DFT results

Compound & Symmetry & System & Functional & Remark & Result \\
\hline
CuGeAsS & Pca2$_{1}$ & - & DFT-HSE06 & - & calculated lowest direct bandgap 1.19 eV; calculated E$_{g}$^SOC 1.00 eV \\
Pb2TiO2F4 & Aea2 & - & DFT-HSE06 & - & calculated band gap 4.23 eV \\
AlGa$_{4}$CoTi & P4/mmm & - & BEEF-vdW & - & calculated density 6.28 g/cm³; N(E$_{F}$) 0.45 per eV per atom \\
CdS2O6F2 & P-3 & - & r²SCAN+D4 & - & bulk elastic modulus 17 GPa \\
Sn$_{2}$HfMg$_{2}$Se$_{8}$ & P2$_{1}$ & Cu at an interstitial site (Cu$_\text{i}$) & r²SCAN+rVV10 & may include the filling of a band & E$_{bind}$ (single Cu interstitial) -0.04 eV \\
GaPtSi(01$\bar{1}$2) slab & R$\bar{3}$m & - & DFT-r2SCAN & - & surface energy γ 0.94 J m-2 \\
PbPd$_{3}$Mn$_{2}$ & P4/nmm & - & DFT-r2SCAN & - & bulk elastic modulus 75 GPa \\
CuTe$_{2}$O$_{4}$I & Pca2$_{1}$ & Sb incorporated on the Te sublattice (Sb$_\text{Te}$) & the study of a defect (r²SCAN+rVV10, against HSE06's band edges) & - & formation energy of the defect with the Fermi level at mid-gap, under growth conditions that favour it 0.30 eV \\
NaCl-type MgSe & - & carriers: both & DFT-HSE06 & - & min[E$_{VB1}$(k) − E$_{VB2}$(k)] for the top two valence bands near the VBM (HSE06) 0.00 eV \\
GeSi$_{17}$C$_{18}$ & Pm & - & HSE06+D3 & - & calculated E$_{g}$^SOC 3.11 eV \\
WBS$_{4}$ & P1 & - & HSE06+D3 & - & magnetic moment 0.00 μ_B/atom \\
BiKO$_{3}$ & Pn$\bar{3}$ & - & BEEF-vdW & - & V/N 17.9 Å³/atom \\
Ga$_{4}$Au$_{3}$Ba(102) slab & P4/mmm & - & DFT-r2SCAN & - & surface energy γ 0.75 J m-2 \\
W$_{4}$VAs & I4/mmm & - & DFT-r2SCAN & - & formation energy per atom -0.12 eV per atom \\
Al$_{3}$Hf$_{6}$Ge$_{4}$Si$_{3}$Te$_{2}$ & I$\bar{4}$m2 & - & r²SCAN+rVV10 & - & magnetic moment 0.00 μ_B/atom \\
SnPdCoMn & F$\bar{4}$3m & - & DFT-r2SCAN & - & modulus of elasticity in shear 58 GPa; E 154 GPa \\
LaLi$_{3}$N$_{2}$ & Ia$\bar{3}$ & - & DFT-r2SCAN & - & bulk elastic modulus 71 GPa \\
W$_{4}$HfTe$_{8}$ & F$\bar{4}$3m & - & r²SCAN+rVV10 & - & magnetic moment 0.00 μ_B/atom \\
cubic TaSrO$_{3}$(210) slab & - & - & r²SCAN+rVV10 & - & surface energy γ 1.37 J m-2 \\
LaO & Cmcm & - & r²SCAN+rVV10 & - & calculated density 7.57 g/cm³; ΔE vs. competing phases 53 meV atom⁻¹; crystal binding energy relative to isolated atoms 6.62 eV per atom; N(E$_{F}$) 0.45 per eV per atom \\
aluminum bismuth antimonide (Al4BiSb3) & #31 & (120) surface & r²SCAN+rVV10 & - & surface energy γ 0.64 J m-2 \\
AgPN$_{2}$ & I$\bar{4}$m2 & - & DFT-r2SCAN & - & magnetic moment 0.00 μ_B/atom \\
Al$_{17}$P$_{18}$H$_{3}$ & Cm & - & the study of doping limits (r²SCAN, against HSE06's band edges) & - & n-type doping limit below the CBM 0.33 eV; lowest Fermi level attainable by p-type doping, referenced to the VBM 1.34 eV; min(n-type doping limit below CBM, p-type doping limit above VBM) 0.33 eV \\
BeBH$_{4}$F & Cmc2$_{1}$ & - & DFT-HSE06 & - & calculated lowest direct bandgap 7.78 eV \\